ThCr2Si2-type LaCo2Si2 in I4/mmm, No. 139 / r2SCAN / bulk modulus K 109 GPa
Ba4PdI4 in C2/m, No. 12 / r2SCAN+rVV10 / bulk modulus K 14 GPa
Cu2FeSnS4 in I-42m / r2SCAN / bulk modulus K 76 GPa
FeU2S5 in C2/c / r2SCAN / bulk modulus K 85 GPa
Tl2Sn2S3 in C2/c, No. 15 / r2SCAN+rVV10 / bulk modulus K 24 GPa
ScNiCu4 in F-43m, No. 216 / r2SCAN / bulk modulus K 145 GPa
Mg14SiSb in P-6m2, No. 187 / r2SCAN / bulk modulus K 44 GPa
BiMgAuTe3 in P21/m, No. 11 / r2SCAN+rVV10 / bulk modulus K 35 GPa
AlSi2Te6 in C2/c / r2SCAN+rVV10 / bulk modulus K 17 GPa
C2H10CdCl4N2 in P21/c / r2SCAN+rVV10 / bulk modulus K 29 GPa
YSc4Ru5 in P4/mmm, No. 123 / r2SCAN / bulk modulus K 144 GPa
RhPt6Au in P4/mmm, No. 123 / r2SCAN / bulk modulus K 246 GPa
Zn(BF4)F in C2/c, No. 15 / r2SCAN / bulk modulus K 33 GPa
Sc3Ni2Pd in P4/mmm, No. 123 / r2SCAN / bulk modulus K 118 GPa
Sc8PSe4S3 in R-3m, No. 166 / r2SCAN / bulk modulus K 94 GPa
skutterudite IrSb3 / r2SCAN / bulk modulus K 108 GPa [measured: bulk modulus = 105 GPa (skutterudite, powder, 298 K, Birch fit below 10 GPa, B0' fixed at 6, high-pressure XRD)]